First-principles data

* HfTiBS [P63mc]: HSE frequency of the lowest Γ-point optical mode (negative values denote imaginary frequencies) 86.95 cm^-1